{"formula": "Mg2La/GaN(000-1)", "xc": "r²SCAN with HSE06 band edges", "remark": "this method failed its lab check", "Schottky barrier to the conduction band [eV]": 0.35, "Schottky barrier to the valence band [eV]": 2.80}
{"formula": "Pm-3m MgPd(111) on Fdd2 Sr3P4(010)", "xc": "r²SCAN+rVV10 with HSE06 band edges", "remark": "this method failed a lab check: a barrier's change between two metals on one substrate", "Schottky barrier to the conduction band [eV]": 0.61, "Schottky barrier to the valence band [eV]": 0.89}
{"formula": "F-43m NiMnSb(111) on R3m InSe(0001)", "xc": "r²SCAN+rVV10 with HSE06 band edges", "remark": "this method failed a lab check: a barrier's change between two metals on one substrate", "Schottky barrier to the conduction band [eV]": 0.65, "Schottky barrier to the valence band [eV]": 0.48}
{"formula": "a-Be0.9Si0.1O1.1/4H-SiC interface", "xc": "r²SCAN with hybrid band edges", "remark": "a learned potential made the glass; this method failed a lab check: barrier for electrons", "conduction band offset ΔEc (positive if lower in 4H-SiC) [eV]": 2.287}